Simulation summary

With r²SCAN, we obtain for hexagonal Cu2SrSi (P63/mmc, #194) (keeping the CaCu2Si lattice) an average nearest-neighbour interatomic distance of 2.511 Å and a mean distance between the strontium site and the 14 closest atoms of 3.214 Å. Calculations on tetragonal Cs2GeCl5Br (I4mm, #107) (uniaxial ε_[110] = +1.6%, ε⊥ = 0) with HSE yield an average nearest-neighbour interatomic distance of 2.648 Å, a shortest Br nearest-neighbour distance of 2.486 Å and a distance from bromine to the furthest atom in its first coordination sphere of 2.486 Å. Calculations on rhombohedral MgSn4S5 (R-3m, #166) (keeping the Pb4MgS5 lattice) with r²SCAN yield an average nearest-neighbour interatomic distance of 2.892 Å and a mean distance between the tin site and the 6 closest atoms of 2.958 Å. Calculations on orthorhombic ordered In0.6Al0.4P0.4As0.6 (Imm2, #44) ([100], [001] shear strain component = +3%) with HSE yield an average nearest-neighbour interatomic distance of 2.505 Å, a shortest P nearest-neighbour distance of 2.404 Å and a distance from phosphorus to the furthest atom in its first coordination sphere of 2.561 Å. With r²SCAN, we obtain for monoclinic Cd2Sn2AsBiSb2 (C2, #5) (keeping the Zn2Sn2AsBiSb2 lattice) an average nearest-neighbour interatomic distance of 2.643 Å and a mean distance between the cadmium site and the 4 closest atoms of 2.727 Å. With r²SCAN, we obtain for tetragonal In2Ba3O6 (I4/mmm, #139) (under biaxial strain of +2% in the (110) plane, other dimensions fixed) an average nearest-neighbour interatomic distance of 2.282 Å, a shortest In nearest-neighbour distance of 2.093 Å and a distance from indium to the furthest atom in its first coordination sphere of 2.162 Å. Calculations on Si4Ge3Sn (Cm) (-3% biaxial strain in the (001) plane, other dimensions held) with GGA-PBEsol yield an average nearest-neighbour interatomic distance of 2.362 Å, a shortest Ge nearest-neighbour distance of 2.324 Å and a distance from germanium to the furthest atom in its first coordination sphere of 2.576 Å. With r²SCAN, we obtain for monoclinic Sn2CdPbTe4 (P2/m, #10) (uniaxial ε_[001] = -2.4%, ε⊥ = 0) an average nearest-neighbour interatomic distance of 3.093 Å, a shortest Te nearest-neighbour distance of 3.046 Å and a distance from tellurium to the furthest atom in its first coordination sphere of 3.205 Å. With r²SCAN, we obtain for Hf2RhAu3 (P4mm) (+1% uniaxial strain along [110], other dimensions held) an average nearest-neighbour interatomic distance of 2.821 Å, a shortest Au nearest-neighbour distance of 2.800 Å and a distance from gold to the furthest atom in its first coordination sphere of 3.028 Å. Calculations on tetragonal BaN2 (I4/mmm, #139) (keeping the SrN2 lattice) with r²SCAN yield an average nearest-neighbour interatomic distance of 1.661 Å and a mean distance between the barium site and the 10 closest atoms of 2.717 Å. Calculations on rhombohedral ordered Ga0.5In0.5S0.5Se0.5 (R3m, #160) (keeping the ScInSSe lattice) with GGA-PBEsol yield an average nearest-neighbour interatomic distance of 2.673 Å and a mean distance between the gallium site and the 6 closest atoms of 2.580 Å. With GGA-PBEsol, we obtain for Ru2CuAg (Pmmm) (on the lattice of Ru2IrAg) an average nearest-neighbour interatomic distance of 2.536 Å and a mean distance between the copper site and the 12 closest atoms of 2.668 Å. Calculations on tetragonal SnCuBa (P4/nmm, #129) (keeping the CaCuSn lattice) with r²SCAN yield an average nearest-neighbour interatomic distance of 2.790 Å and a mean distance between the barium site and the 10 closest atoms of 3.348 Å. Calculations on wurtzite BeO (P63mc, #186) (uniaxial ε_[1-100] = +2%, ε⊥ = 0) with r²SCAN yield an average nearest-neighbour interatomic distance of 1.652 Å, a shortest Be nearest-neighbour distance of 1.652 Å and a distance from beryllium to the furthest atom in its first coordination sphere of 1.664 Å. Calculations on cubic PdZrGe (F-43m, #216) (keeping the TiPdGe lattice) with r²SCAN yield an average nearest-neighbour interatomic distance of 2.564 Å and a mean distance between the zirconium site and the 4 closest atoms of 2.564 Å. With r²SCAN, we obtain for triclinic SnGe7Si4 (P1, #1) (under biaxial strain of +1.6% in the (001) plane, other dimensions fixed) an average nearest-neighbour interatomic distance of 2.438 Å, a shortest Sn nearest-neighbour distance of 2.598 Å and a distance from tin to the furthest atom in its first coordination sphere of 2.639 Å.